Simulation summary

Q: What does r2SCAN give for a S dopant on a N site (SN) in SrHN (Cmcm) (sublattice concentration 1/16)?
A: The lattice constant a is 5.190 Å, the lattice constant b is 6.549 Å, the lattice constant c is 5.496 Å, the mean distance from the doped site to its nearest neighbour is 1.877 Å and the change in volume per atom is 3.868 %.

Q: What does PBEsol give for Mg3RhPt2 (P-3m1)?
A: The energy of formation is -0.70 eV/atom.

Q: What does WC give for wurtzite-derived Zn2PN3?
A: The energy of formation is -0.62 eV/atom.

Task: estimate the MACE-MPA-0 (machine-learned potential) result for a Hg dopant on a Ga site (HgGa) (site 1 of 3) in Zr3Ga5 (Cmcm) (sublattice concentration 1/20).
Answer: substitution energy 1.09 eV

Task: estimate the rVV10 result for a 2D sheet of Hf3TiS4Se4 (Pm) (layer count 1).
Answer: hole mass (harmonic mean over directions) 0.192 m_e

Q: What does PBEsol give for the Sc2BiSe (10-10) surface (R-3m) (5.7 Å thin film)?
A: The density of states within about 0.2 eV of the Fermi level is 0.634 states/eV per atom.

Q: What does r2SCAN give for a Pd dopant on a Ru site (PdRu) (site 3 of 4) in Ti2NbRu3 (P4/mmm) (dopant: Pd, 16.7%)?
A: The density of states within about 0.4 eV of the Fermi level is 0.832 states/eV per atom.

Q: What does r2SCAN give for a Zn dopant on an Au site (ZnAu) in B11 TiAu (P4/nmm) (sublattice concentration 1/16)?
A: The substitution energy is 0.47 eV.